DFT results

Task: estimate the r2SCAN+U+rVV10 result for CuO [C2/c, #15].
Answer: bulk modulus 140 GPa

Q: What does HSE06 with spin-orbit coupling give for BiScS$_{2}$ [C2/c, #15]?
A: The theoretical band gap is 0.00 eV.

Task: estimate the r2SCAN+U+rVV10 result for Mg$_{2}$MnSnO$_{6}$ [R3, #146].
Answer: largest atomic moment 2.65 μB, magnetisation 0.34 T and lead of parallel spins over the best other order 3 meV per magnetic atom

Q: What does r2SCAN give for Ca$_{3}$Nd$_{3}$Cu$_{3}$AlO$_{12}$ [P4/nmm, #129]?
A: The volume is 12.0 Å³/atom.

Q: What does PBEsol give for Ti4VN4 [I4/m] (compare: mixture)?
A: The volume in PBEsol is 9.98 Å³ per atom, the formation energy in PBEsol is -1.716 eV per atom and the largest moment on an atom in PBEsol is 0.00 μB.

Q: What does PBEsol+DMFT at 600 K with a fixed double counting, paramagnetic give for CoNi [Pmma, #51]?
A: The paramagnet's gap by DMFT is 0.0 eV, the mass enhancement by DMFT is 2.37, the electronic heat capacity coefficient γ by DMFT, per formula unit is 48.8 mJ/(mol K²), the largest instantaneous local moment along one axis by DMFT is 1.68 μB and the paramagnet's largest lasting local moment along one axis by DMFT is 1.04 μB.

Task: estimate the r2SCAN result for Y$_{4}$MnN$_{5}$ [P3m1, #156].
Answer: density 5.73 g/cm³, energy above competing phases 24 meV/atom, cohesive energy 6.03 eV/atom and states at Fermi level 0.05 per eV per atom

Q: What does r2SCAN give for Al2TaO5 [P1]?
A: The net moment is 0.00 μB/atom.